formula	functional	remark	energy of adsorption from the free atom (negative for stable adsorption) [eV]
single Mo adatom on Co(1 ML, pseudomorphic)/Cu(100)	r2SCAN+rVV10	this method missed its lab check on metal adatoms; the adatom is metastable, as it's lower once it enters or rearranges the surface; the added element's arrangement is assumed	-3.656
lone Ru adatom on an Ag-doped Ru(0001) surface (1/4 of top-layer sites substituted)	r2SCAN+rVV10	this method missed its lab check on metal adatoms; the slab's magnetism may be an artefact; the added element's arrangement is assumed	-5.664